[DFT (PBEsol)] K₅H₄Br (space group Immm): orientationally averaged effective hole mass (harmonic average) = 2.750 m_0, isotropic shear modulus μ (Hill approximation) = 9.58 GPa, Hill-averaged Young's modulus = 23.51 GPa, νH = 0.227, polycrystalline longitudinal sound velocity = 3.861 km s⁻¹
[optPBE-vdW] MgZn4S4Se (space group Imm2): orientationally averaged effective hole mass (harmonic average) = 0.455 m_0